Formula & Space group & System & Functional & Remark & Result \\
\hline
pseudomorphic Al0.25Ga0.75N on GaN(0001) & - & Ga atom (bonded to 3 N at 1.96 to 2.00 Å; 1.9 Å from the defect's centre; 3.5 Å into the Al0.25Ga0.75N from the interface at the N face (000-1) of GaN) at an N vacancy (charge 0; spin moment 1 μB; 4.1 Å into the Al0.25Ga0.75N from the interface at the N face (000-1) of GaN) in a stack & PBEsol ΔSCF on HSE06 geometries & atoms' shifts narrowly missed their lab check; one small model of the interface; the alloy is an ordered stand-in; the mean of any spin-split line; includes this model's interface dipole & EB(Ga 2p) − ⟨EB⟩(Ga 2p inside defect-free GaN) -0.22 eV \\
baddeleyite (ZrO₂) & - & (Cl_O–Ga_Zr) defect complex, charge -2, on the O site with 3 Zr at 2.05 to 2.16 Å, atom: Ga with 3 O at 1.89 to 2.24 Å, 1 Cl at 2.54 Å and 1 Zr at 2.87 Å, part of the defect & HSE06 ΔSCF on r²SCAN geometries & such values missed their lab check, which had only other elements & Ga 2p binding energy minus that of gallium substituting for zirconium in charge state -1 -1.21 eV \\
SiO₂ on polar-face GaN & - & Ga atom (bonded to 1 O at 1.89 Å and 3 N at 1.89 to 1.95 Å; bonded to the added O; 1.5 Å into the GaN from the interface at the N face (000-1) of GaN) at an N dangling bond (backed by three Ga) with O in place of the N (charge 0; 1.1 Å into the GaN from the interface at the N face (000-1) of GaN) in a stack & HSE06 ΔSCF & atoms' shifts narrowly missed their lab check; one small model of the interface & EB(Ga 2p) − ⟨EB⟩(Ga 2p inside defect-free GaN) 0.20 eV \\
amorphous mixed oxide of indium, gallium and zinc in the atomic proportions 5:1:3 & - & Ga atom (neighbours O at 1.80, 1.85, 1.87 and 1.89 Å; nearest metal Ga at 3.25 Å; 2.45 Å from the defect) at interstitial H (charge +1; as a hydroxyl; nearest metals In at 2.5 Å, Ga at 2.5 Å, Zn at 2.9 Å, In at 2.9 Å and In at 3.1 Å) & r²SCAN ΔSCF & not checked against measurements; a learned potential made the glass; includes a lasting rearrangement of the glass; without the cell's charged background, about 0.2 eV higher per unit of positive charge & Ga 2p core-level shift (CLS) from the mean Ga binding energy in the pristine film 0.30 eV \\
gallium zinc oxide (amorphous, 5 Ga per 1 Zn) & - & metal with a share of the trapped electrons at interstitial H (charge -1; with two electrons trapped on metals) & r²SCAN ΔSCF & not checked against measurements; a learned potential made the glass; without the cell's charged background, about 0.2 eV higher per unit of positive charge; some sites may ionize in a larger cell; some sites aren't minima in HSE06; most sites include a lasting rearrangement of the glass & Ga 2p binding energy minus its mean value in the defect-free film (averaged over 57 Ga sites) -0.51 eV; Ga 2p binding energy minus its mean value in the defect-free film (minimum over 57 Ga sites) -1.24 eV; Eb(Ga 2p, highest of 57 Ga sites) − Eb(Ga 2p, defect-free film mean) 0.06 eV; Ga 2p core-level shift (CLS) averaged over the 49 sites with 3 O as bonded neighbours and referenced to the mean Ga binding energy in the defect-free film -0.51 eV; Ga 2p core-level shift (CLS) averaged over the 8 sites with 4 O as bonded neighbours and referenced to the mean Ga binding energy in the defect-free film -0.54 eV \\
amorphous InGaZnO₄ capped with amorphous HfO₂ & - & Ga atom (bonded to 5 O at 1.88 to 2.05 Å; 2.4 Å from the defect's centre; 2.6 Å into the amorphous InGaZnO4 from the interface) at an O vacancy (charge +2; 0.9 Å into the amorphous InGaZnO4 from the interface) in a stack & r²SCAN ΔSCF on HSE06 geometries & atoms' shifts narrowly missed their lab check; one small model of the interface; includes a wider rearrangement of the stack & Ga 2p BE shift vs. the same atom without the defect 0.57 eV \\
zinc-blende GaP & F-43m & Si on Ga's site next to a vacancy of P, charge 0, atom: Ga with 3 P at 2.40 to 2.55 Å and 1 Ga at 2.77 Å, 1.9 Å from the defect & PBEsol ΔSCF on r²SCAN geometries & such values missed their lab check, which had only other elements; one k-point can split like atoms by about 0.3 eV & EB(Ga 2p) − EB(Ga 2p, perfect crystal) -0.30 eV \\
Ga₂O₃ with an amorphous structure & - & Ga atom (neighbours O at 1.88, 1.93, 1.97, 2.02 and 2.24 Å; nearest metal Ga at 2.70 Å; 3.68 Å from the defect) at an O vacancy (charge +2; the missing O was bonded to 3 Ga; nearest metals Ga at 1.7 Å, Ga at 2.0 Å, Ga at 2.8 Å, Ga at 3.3 Å and Ga at 3.3 Å) & HSE06 ΔSCF on r²SCAN geometries & not checked against measurements; a learned potential made the glass; includes a lasting rearrangement of the glass; without the cell's charged background, about 0.2 eV higher per unit of positive charge & Ga 2p core-level shift (CLS) from the mean Ga binding energy in the pristine film 0.73 eV \\
amorphous Ga-Zn oxide (Ga:Zn = 2:1) & - & Ga atom (with a share of the trapped electrons; neighbours O at 1.90, 1.90, 2.23 and 2.30 Å; nearest metal Ga at 2.62 Å; 1.48 Å from the defect) at an O vacancy (charge 0; the missing O was bonded to 2 Ga and 1 Zn; nearest metals Ga at 1.5 Å, Ga at 1.5 Å, Zn at 2.3 Å, Ga at 2.9 Å and Ga at 3.3 Å) & LAK ΔSCF on r²SCAN geometries & not checked against measurements; a learned potential made the glass & Ga 2p core-level shift (CLS) from the mean Ga binding energy in the pristine film 0.14 eV \\
indium gallium oxide (amorphous, 1 In per 1 Ga) & - & Ga atom (with a share of the trapped electrons; neighbours O at 1.89, 1.93 and 1.96 Å; nearest metal In at 2.77 Å; 1.69 Å from the defect) at an O vacancy with one H 3.2 Å away (charge -1; as H on metal; the missing O was bonded to 3 In and 1 Ga; the metals nearest to the vacant site are Ga at 1.7 Å, In at 1.8 Å, In at 2.5 Å, Ga at 3.6 Å and Ga at 3.7 Å) & LAK ΔSCF on r²SCAN geometries & not checked against measurements; a learned potential made the glass; metals trap two of the electrons, and in HSE06 such forms are almost never as stable as charge +1; without the cell's charged background, about 0.2 eV higher per unit of positive charge & Ga 2p core-level shift (CLS) from the mean Ga binding energy in the pristine film -0.48 eV \\
amorphous mixed oxide of indium, gallium and zinc in the atomic proportions 1:4:1 & - & Ga atom (with a share of the trapped electrons; neighbours O at 1.96, 2.05, 2.05 and 2.16 Å; nearest metal Ga at 2.88 Å; 1.78 Å from the defect) at an O vacancy (charge 0; the missing O was bonded to 1 In and 2 Ga; nearest metals Ga at 1.8 Å, In at 1.8 Å, Ga at 2.6 Å, Ga at 3.3 Å and Ga at 3.3 Å) & HSE06 ΔSCF on r²SCAN geometries & not checked against measurements; a learned potential made the glass & Ga 2p core-level shift (CLS) from the mean Ga binding energy in the pristine film -0.42 eV \\
amorphous mixed oxide of indium, gallium and zinc in the atomic proportions 2:1:1 & - & Ga atom (with a share of the trapped electrons; neighbours O at 1.94, 2.04 and 2.04 Å; H at 1.73 Å; nearest metal In at 2.66 Å; 1.53 Å from the defect) at an O vacancy holding one H (charge -1; as H on metal; the missing O was bonded to 1 In, 1 Ga and 1 Zn; nearest metals Ga at 1.5 Å, In at 1.9 Å, Zn at 2.4 Å, Ga at 3.4 Å and Ga at 3.6 Å) & r²SCAN ΔSCF & not checked against measurements; a learned potential made the glass; it may ionize in a larger cell; metals trap two of the electrons, and in HSE06 such forms are almost never as stable as charge +1; without the cell's charged background, about 0.2 eV higher per unit of positive charge & Ga 2p core-level shift (CLS) from the mean Ga binding energy in the pristine film -0.44 eV \\
4H-SiC & - & (Ga_Si–Ti_Si) defect complex, 4H polytype, charge -1, on the Si site with 4 C at 1.89 to 1.90 Å and the Si site with 4 C at 1.88 to 1.89 Å, atom: Ga with 4 C at 2.00 to 2.01 Å, part of the defect & HSE06 ΔSCF on r²SCAN geometries & such values missed their lab check, which had only other elements & Ga 2p binding energy minus that of gallium substituting for silicon in charge state -1 0.09 eV \\
gallium zinc oxide (amorphous, 1 Ga per 1 Zn) & - & Ga atom (neighbours O at 1.84, 1.85 and 1.93 Å; H at 1.71 Å; nearest metal Ga at 2.86 Å; 1.71 Å from the defect) at an O vacancy holding two H (charge +2; as one H on metal and a hydroxyl; the missing O was bonded to 2 Ga and 1 Zn; nearest metals Ga at 1.9 Å, Ga at 1.9 Å, Ga at 3.5 Å, Zn at 3.8 Å and Ga at 3.8 Å) & LAK ΔSCF on r²SCAN geometries & not checked against measurements; a learned potential made the glass; includes a lasting rearrangement of the glass; without the cell's charged background, about 0.2 eV higher per unit of positive charge & Ga 2p core-level shift (CLS) from the mean Ga binding energy in the pristine film 0.68 eV \\
amorphous InGaZnO4 of low density (5.24 g/cm³) & - & Ga atom (neighbours O at 1.84, 1.86 and 1.89 Å; H at 1.53 Å; nearest metal Zn at 2.85 Å; 1.53 Å from the defect) at an O vacancy with one H 3.9 Å away (charge -1; as H on metal; the missing O was bonded to 2 In and 1 Ga; the metals nearest to the vacant site are In at 1.6 Å, In at 2.0 Å, In at 2.9 Å, In at 3.5 Å and Ga at 3.5 Å) & HSE06 ΔSCF on r²SCAN geometries & not checked against measurements; a learned potential made the glass; metals trap two of the electrons, and in HSE06 such forms are almost never as stable as charge +1; without the cell's charged background, about 0.2 eV higher per unit of positive charge & Ga 2p core-level shift (CLS) from the mean Ga binding energy in the pristine film 0.29 eV \\
indium gallium oxide (amorphous, 1 In per 5 Ga) & - & Ga atom (with a share of the trapped electrons; neighbours O at 1.89, 1.89 and 1.94 Å; nearest metal Ga at 2.49 Å; 4.55 Å from the defect) at an O vacancy holding one H (charge -1; as H on metal; the missing O was bonded to 3 Ga; nearest metals Ga at 1.6 Å, Ga at 1.8 Å, Ga at 2.5 Å, Ga at 3.4 Å and Ga at 3.6 Å) & HSE06 ΔSCF on r²SCAN geometries & not checked against measurements; a learned potential made the glass; metals trap two of the electrons, and in HSE06 such forms are almost never as stable as charge +1; without the cell's charged background, about 0.2 eV higher per unit of positive charge & Ga 2p core-level shift (CLS) from the mean Ga binding energy in the pristine film -0.53 eV \\